- monoclinic Cu<sub>2</sub>GaTe<sub>2</sub>S [Cc]: r²SCAN volume 23 Å³/atom
- Sc6CuAl5 [Cmmm]: r²SCAN mean Bader charge (Sc) 1.33 e, mean Bader charge (Cu) -1.30 e, mean Bader charge (Al) -1.34 e
- monoclinic Ba<sub>8</sub>RhAu<sub>2</sub> [C2/m]: r2SCAN+rVV10 mean Bader charge (Ba) 0.62 e, mean Bader charge (Rh) -1.87 e, mean Bader charge (Au) -1.55 e
- Ba4OF6 [P42/nmc]: r2SCAN shifted to the HSE06 gap refractive index at 589 nm (across c) 1.58, refractive index at 589 nm (along c) 1.57
- C16H9BCl4F2N2O [P-1]: r2SCAN+rVV10 formation energy -0.3 eV/atom
- Cu2AuGa [I-4m2]: r²SCAN absorption of a small sphere in water (400 to 700 nm) 22 μm²/μm³, absorption of a small sphere in water (700 to 1350 nm) 2.3 μm²/μm³
- monoclinic Rb<sub>3</sub>Mg<sub>2</sub>NpSe<sub>6</sub> [C2/m]: r2SCAN+rVV10 band centre from the valence band top (filled shells, Se 4p) -1.48 eV
- KThBr5 [Cmcm]: HSE calculated least direct gap 4.53 eV, calculated band gap with spin-orbit coupling 4.47 eV, calculated least direct gap with spin-orbit coupling 4.49 eV
- orthorhombic W<sub>3</sub>Mn<sub>3</sub>B<sub>4</sub> [Amm2]: r²SCAN elastic constant (C44) 179 GPa, elastic constant (C55) 228 GPa, elastic constant (C66) 260 GPa
- 2H-SiC [P63mc]: r²SCAN gap slope with pressure -6.7 meV/GPa, calculated gap slope with log volume 1.52 eV, calculated least direct gap slope with log volume -2.28 eV, hydrostatic bulk modulus 228 GPa [measured: SiC (3C, F-43m): pressure slope of the gap = -3.4 meV/GPa (reanalysed experimental data, absorption edge); SiC (cubic, F-43m): bulk modulus = 225 GPa]
- Co(BF4)2 [C2/c]: r2SCAN+U+rVV10 elastic constant (C46) -0.6 GPa
- monoclinic Y<sub>3</sub>Cr<sub>8</sub>Al<sub>28</sub> [C2/m]: r²SCAN nearest neighbours (Cr–Al) 2.58 Å, nearest neighbours (Al–Al) 2.60 Å, nearest neighbours (Y–Al) 3.14 Å